{"formula": "isolated H atom on free-standing pristine single-layer 1H-WS2", "case": "where it comes down on the surface", "xc": "r2SCAN+rVV10", "computed gap between the highest occupied and lowest unoccupied states at Γ for a sheet supercell of 81 atoms [eV]": 0.82}
{"formula": "one Si atom on free-standing monolayer 1H-WSe2 with two Se vacancies, one in each face and as close as they can be", "case": "transition-state structure for through-plane transport", "xc": "HSE06-D3(BJ) on r2SCAN+rVV10 geometries", "remark": "bonds of the sheet break open", "computed gap between the highest occupied and lowest unoccupied states at Γ for a sheet supercell of 79 atoms [eV]": 1.00}
{"formula": "one silicon atom on free-standing single-layer hexagonal BN containing a single boron vacancy", "case": "transition-state structure for through-plane transport", "xc": "r2SCAN+rVV10", "computed gap between the highest occupied and lowest unoccupied states at Γ for a sheet supercell of 71 atoms [eV]": 0.22}
{"formula": "one HF molecule on free-standing monolayer h-BN with a triangular 16-atom hole (ten B and six N) whose 12 rim atoms are replaced by O", "case": "saddle-point configuration for permeation, upper denotes one of the optimized defect's two different faces", "xc": "r2SCAN+rVV10", "computed gap between the highest occupied and lowest unoccupied states at Γ for a sheet supercell of 112 atoms [eV]": 5.55}